First-principles data

## As3N5 in #44
r2SCAN results
electron effective mass: 0.26 m₀

## Ba4Ti2MnO10 in #139
PBE+U results
average volume per atom: 14.1 Å³ per atom